Computed values

Crystal, Symmetry, System, Method, Remark, Result
180° DW on (21-30) in wurtzite-type Al0.704Sc0.296N, -, "kinked IDB*, kink spacing 2½ cells, migrating by kink motion, single random configuration of 216 sites", r2SCAN+rVV10, -, lattice constant a (of a single domain) 3.234 Å; lattice constant c (of a single domain) 5.038 Å
a free-standing (001) film of 6 cation layers cut from brookite (Pbca) TiO2, -, "indexed on a 9.2 × 5.4 × 5.1 Å cell, in-plane lattice relaxed, with areas as cut, bare", r2SCAN+rVV10, not checked against measurements; the k-mesh can miss a band edge, ionisation energy (mean of both faces) 7.55 eV; electron affinity (mean of both faces) 4.73 eV; computed band gap (counting any surface states) 2.8 eV
H interstitial in 2:1:1 (In:Ga:Zn) amorphous In-Ga-Zn oxide, -, "structure 7, 171 atoms per cell, EF = EC, μ = ½E(H2)", HSE06 (relaxed in HSE06), "a learned potential made the glass; the activation energy is too high, to judge by measurements", lowest formation energy plus long-range migration barrier (charge +1) 0.10 eV
NiAl, Pm-3m, "unsupported (111) film with a thickness of 1.07 nm, made, 13-atomic-layer slab, Al termination on both surfaces, ordered H overlayer adsorbed on the upper one at a coverage of 7.1 atoms/nm², 300 K, current ∥ [1-21]", r2SCAN, not checked against measurements, ballistic conductance per width (Fermi level shifted by -0.2 eV) 9.05 G₀/nm; ballistic conductance per width (Fermi level shifted by -0.1 eV) 9.71 G₀/nm; ballistic conductance per width (Fermi level shifted by +0.1 eV) 9.56 G₀/nm; ballistic conductance per width (Fermi level shifted by +0.2 eV) 9.36 G₀/nm
gaseous FeH2(CO)4, -, name: tetracarbonyldihydridoiron, ωB97X-D3(BJ), -, Fe-H distance (center to ligand) 1.509 Å; shortest Fe-C distance (center to ligand) 1.794 Å; longest Fe-C distance (center to ligand) 1.821 Å; smallest C-Fe-C angle 99 degrees; largest C-Fe-C angle 152 degrees; smallest C-Fe-H angle 80 degrees
the gas-phase reaction AlCpI2 → AlCp + I2, -, -, transition-state theory on ωB97M-V//PBE0-D3(BJ) with Lindemann falloff, "this method missed its lab check on main-group rates; the saddle lies below the separated products; the program warned about an electronic state; a bond opens before this saddle, over an unknown barrier", "log10 of an upper bound on the rate constant in s⁻¹ (300 °C, in 100 Pa of N2) -13.6"
GeH3⁻ + F dissociation channel of isolated GeH3F⁻, -, -, ωB97M-V//ωB97X-D3(BJ), not checked against measurements; the ion is at best metastable, dissociation energy at 0 K 3.28 eV
a-HfO2 (6.7 OH/nm²), -, "reaction C3H7Cl2Si* + H2O → C3H8Cl2OSi + H* at a full inhibitor layer of trichloro(propyl)silane (bound by Si(nPr)Cl3 + H* → SiC3H7Cl2* + HCl; 2.5 per nm²), 1.19 nm² supercell, gas pressure 10 Pa", transition-state theory on rev-vdW-DF2//r2SCAN+rVV10, r2SCAN+rVV10 missed its lab check on layers' densities and losses; a higher saddle may lie on the way; a lower path may exist; one patch of a glass that a learned potential made; other bonds change too; with estimated vibrations, log10 of the rate constant of the reaction from the adsorbed state in s⁻¹ (250 °C) -2.2
gas-phase reaction Zn(C2H5)(dmap) → ZnH(C2H5) + CH3N(CH3)CH2C(CH3)O, -, dmap: 1-dimethylamino-2-propoxide, optB88-vdW//PBE0-D3(BJ), not checked against measurements, reaction enthalpy at 298 K 135.3 kJ/mol
(111) surface of iridium carrying 1.0 F per nm² on the terrace, -, "etch step *IrF2 + *F → IrF3(g) (the Ir is an adatom, and takes F from the terrace), 1.02 nm² supercell", r2SCAN+rVV10, not checked against measurements; a higher saddle may lie on the way; a structure isn't fully relaxed; the open-shell product is less sure; the saddle may be that of another motion, "overall barrier (largest rise from any state to a later one, desorption included) 4.32 eV"
amorphous In-Ga-Zn oxide (In:Ga:Zn = 1:1:4), -, "O atom (bonded to 1 In and 3 Zn; 3.57 Å from the defect) at interstitial H (charge -1; as a hydroxyl; nearest metals In at 2.5 Å, Zn at 2.7 Å, Zn at 2.7 Å, Zn at 2.7 Å and Zn at 2.7 Å)", r2SCAN, "such values missed their lab check; a learned potential made the glass; metals trap two of the electrons, and in HSE06 such forms are almost never as stable as charge +1; includes a lasting rearrangement of the glass; the sign means little, as η is near 1", quadrupole coupling C_Q of ¹⁷O -1.21 MHz; field-gradient asymmetry η 1
Si(111) with one F bonded to every outermost Si atom, -, "etch step (*Si)3Si• + CHF3(g) → (*Si)3SiF + CHF2(g) (the dangling bond taking F from CHF3), 1.15 nm² supercell", r2SCAN+rVV10, -, zero-point correction to the activation barrier (from the adsorbed state) -0.07 eV; zero-point correction to the transition-state energy (relative to the separated reactants) -0.05 eV; zero-point correction to the adsorption energy before reaction 0.02 eV; zero-point correction to the reaction energy (from the separated reactants to the separated products) -0.09 eV
half-Heusler MgNiSb, -, -, PBEsol, not checked against measurements, electron-phonon coupling constant λ 0.259; transport electron-phonon coupling constant λ_tr 0.249; logarithmic average phonon energy ω_log 17.2 meV
underdense amorphous InGaZnO4 of density 5.53 g/cm³, -, "O atom (neighbours Ga at 1.85 Å (which has 4 O), Zn at 1.93 Å (4 O), In at 2.11 Å (5 O), Zn at 2.41 Å (5 O)), quenched, defect-free, sample ID 2", HSE06 ΔSCF on r2SCAN geometries, not checked against measurements; a learned potential made the glass, core-level O 1s binding-energy shift (relative to its element's mean in the defect-free film) -0.09 eV
gas-phase dissociative ionization e⁻ + MoCpH2 → MoCpH + H⁺ + 2 e⁻, -, -, CCSD(T)//ωB97X-D3(BJ), not checked against measurements; a ground state's spin is unsure, thermochemical threshold energy at 0 K 16.34 eV
gas-phase dissociative ionization e⁻ + SnCl3(OPh) → SnCl2(OPh) + Cl⁺ + 2 e⁻, -, -, ωB97M-V//ωB97X-D3(BJ), not checked against measurements, thermochemical threshold energy at 0 K 16.30 eV